Computed values

r2SCAN+rVV10 gives La1 Pu1 S4 Tl2 in P2/m an electron occupation of the 6d subshell per plutonium atom of 2.0, an electron occupation of the 5f subshell per plutonium atom of 5.3, an occupied Pu 5f band center relative to the valence band maximum of -0.56 eV, an electron occupation of the 3p subshell per sulfur atom of 4.6 and an occupied S 3p band center relative to the valence band maximum of -2.65 eV.

r2SCAN gives La2Pt4SnGe3 in P-4m2 an electron occupation of the 5d subshell per lanthanum atom of 2.1, a band center ε_5d − E_F of occupied La states of -2.77 eV, an electron occupation of the 4f subshell per lanthanum atom of 0.2, a band center ε_4f − E_F of occupied La states of -2.19 eV, an electron occupation of the 5d subshell per platinum atom of 9.0 and a band center ε_5d − E_F of occupied Pt states of -3.78 eV.

r2SCAN+U gives Co1 Ge1 O6 Y2 in P2_1/c an electron occupation of the 4p subshell per germanium atom of 0.9, an occupied Ge 4p band center relative to the valence band maximum of -5.14 eV, an electron occupation of the 2p subshell per oxygen atom of 5.0 and an occupied O 2p band center relative to the valence band maximum of -2.91 eV.

r2SCAN predicts that Ru5 Sc2 Si2 W1 in P4/mbm has an electron occupation of the 3d subshell per scandium atom of 1.7, a band center ε_3d − E_F of occupied Sc states of -2.69 eV, an electron occupation of the 5d subshell per tungsten atom of 4.6, a band center ε_5d − E_F of occupied W states of -3.98 eV, an electron occupation of the 4d subshell per ruthenium atom of 7.5 and a band center ε_4d − E_F of occupied Ru states of -3.27 eV.